DFT results

Q: What does ωB97M-V//ωB97X-D3(BJ) give for the Br⁻ + MoOBr2 dissociation channel of isolated MoOBr3⁻ (remark: not checked against measurements)?
A: The ΔE_diss(0 K) is 2.69 eV.

Q: What does ωB97M-V//ωB97X-D3(BJ) give for the Cl⁻ + BO dissociation channel of isolated BOCl⁻ (remark: not checked against measurements)?
A: The ΔE_diss(0 K) is 1.79 eV.

Q: What does ωB97M-V//ωB97X-D3(BJ) give for the gas-phase dissociation SiCl3(OSiMe3)⁺ → SiCl2(OSiMe3)⁺ + Cl (remark: not checked against measurements)?
A: The ΔE_diss(0 K) is 2.15 eV.

Q: What does ωB97M-V//ωB97X-D3(BJ) give for the gas-phase dissociation isoprene⁺ → CH3CCH2⁺ + C2H3 (parent molecule: 2-methyl-1,3-butadiene) (remark: not checked against measurements)?
A: The ΔE_diss(0 K) is 3.57 eV.

Q: What does ωB97M-V//ωB97X-D3(BJ) give for formation of the F⁺ fragment ion from gaseous GeF3Br⁺ by neutral loss of GeF2Br (remark: not checked against measurements)?
A: The ΔE_diss(0 K) is 10.87 eV.

Task: estimate the ωB97M-V//ωB97X-D3(BJ) result for the gas-phase dissociation SiH3(iPr)⁺ → SiH2(iPr)⁺ + H (remark: not checked against measurements).
Answer: ΔE_diss(0 K) 1.50 eV

Task: estimate the ωB97M-V//ωB97X-D3(BJ) result for loss of I⁻ from gaseous SbI⁻ leaving a neutral Sb atom (remark: not checked against measurements).
Answer: ΔE_diss(0 K) 0.79 eV

Q: What does ωB97M-V//ωB97X-D3(BJ) give for the gas-phase dissociation SiH(NMe2)2⁺ → SiH(NMe2) + NMe2⁺ (remark: not checked against measurements; a ground state's spin is unsure; the ion is taken intact, though it has a lower isomer)?
A: The ΔE_diss(0 K) is 5.56 eV.

Task: estimate the ωB97M-V//ωB97X-D3(BJ) result for the gas-phase dissociation ZrF4(NCMe)⁺ (rearranged) → ZrF3(NCMe)⁺ + F (NCMe: acetonitrile) (remark: not checked against measurements).
Answer: ΔE_diss(0 K) 1.24 eV

Task: estimate the ωB97M-V//ωB97X-D3(BJ) result for the gas-phase dissociation ReI2⁺ → ReI + I⁺ (remark: not checked against measurements; includes a large, rough spin-orbit shift; a ground state's spin is unsure).
Answer: ΔE_diss(0 K) 5.18 eV

Q: What does ωB97M-V//ωB97X-D3(BJ) give for the gas-phase dissociation Te(iPr)⁻ → Te⁻ + iPr (remark: not checked against measurements)?
A: The ΔE_diss(0 K) is 1.88 eV.

Q: What does ωB97M-V//ωB97X-D3(BJ) give for the reaction CFClBr2⁺(g, rearranged) → CFClBr⁺(g) + Br(g) (remark: not checked against measurements)?
A: The ΔE_diss(0 K) is 0.13 eV.

Q: What does ωB97M-V//ωB97X-D3(BJ) give for the gas-phase dissociation BCl2(dmae)⁺ → BCl2⁺ + dmae (dmae: 2-dimethylaminoethoxo) (remark: not checked against measurements)?
A: The ΔE_diss(0 K) is 4.41 eV.

Q: What does ωB97M-V//ωB97X-D3(BJ) give for the gas-phase dissociation GaH2(NMe2)⁻ → GaH(NMe2) + H⁻ (remark: not checked against measurements; the ion is at best metastable)?
A: The ΔE_diss(0 K) is 2.68 eV.

Q: What does ωB97M-V//ωB97X-D3(BJ) give for the gas-phase dissociation Si(nPr)F3⁻ → SiF3⁻ + nPr (remark: not checked against measurements; the ion is at best metastable; a dipole-bound anion wouldn't show in this basis)?
A: The ΔE_diss(0 K) is 0.81 eV.

Task: estimate the ωB97M-V//ωB97X-D3(BJ) result for formation of the OH⁻ fragment ion from gas-phase Ru(OH)4⁻ by neutral loss of Ru(OH)3 (remark: not checked against measurements).
Answer: ΔE_diss(0 K) 3.67 eV

Q: What does ωB97M-V//ωB97X-D3(BJ) give for the gas-phase dissociation SiBr(OMe)2⁺ → SiBr(OMe) + OCH3⁺ (rearranged) (remark: not checked against measurements)?
A: The ΔE_diss(0 K) is 3.33 eV.

Task: estimate the ωB97M-V//ωB97X-D3(BJ) result for the gas-phase dissociation CuCp(SMe2)⁺ → Cu(SMe2)⁺ + Cp (remark: not checked against measurements).
Answer: ΔE_diss(0 K) 2.11 eV

Task: estimate the ωB97M-V//ωB97X-D3(BJ) result for the gas-phase dissociation GaMeEt⁻ → GaEt + CH3⁻ (remark: not checked against measurements).
Answer: ΔE_diss(0 K) 2.39 eV

Task: estimate the ωB97M-V//ωB97X-D3(BJ) result for the gas-phase dissociation CF2Cl2⁻ (much stretched) → CF2Cl + Cl⁻ (remark: not checked against measurements).
Answer: ΔE_diss(0 K) 0.55 eV

Task: estimate the ωB97M-V//ωB97X-D3(BJ) result for the H⁻ + P(O)H dissociation channel of isolated P(O)H2⁻ (remark: not checked against measurements).
Answer: ΔE_diss(0 K) 3.10 eV

Q: What does ωB97M-V//ωB97X-D3(BJ) give for the fragmentation of gaseous BaF2⁺ to BaF⁺ and a neutral F atom (remark: not checked against measurements)?
A: The ΔE_diss(0 K) is 0.67 eV.

Task: estimate the ωB97M-V//ωB97X-D3(BJ) result for the gas-phase dissociation SbPhCl2⁺ → SbCl2 + Ph⁺ (remark: not checked against measurements).
Answer: ΔE_diss(0 K) 1.99 eV

Q: What does ωB97M-V//ωB97X-D3(BJ) give for the gas-phase dissociation InMe2(StBu)⁺ → InMe2 + StBu⁺ (rearranged) (remark: not checked against measurements)?
A: The ΔE_diss(0 K) is 1.68 eV.